When an O vacancy with added H near the interface of amorphous SiO2 on amorphous InGaZnO4 (model 2) (6.6 Å into the amorphous InGaZnO4 from interface 1) is calculated with r²SCAN (remark: one site in one model; a nearby site is lower; a lower state of another sort isn't counted; a lower structure may be missing; the passivant doesn't stay bonded at the defect; binding against interstitial H probably comes from the glass's unlike sites, not an attraction; includes a wider rearrangement of the stack; its depth differs with its charge; not checked against measurements), the H binding energy relative to interstitial H 5.0 Å into a-InGaZnO4, positive if bound, EF at midgap of a-InGaZnO4 is 1.76 eV.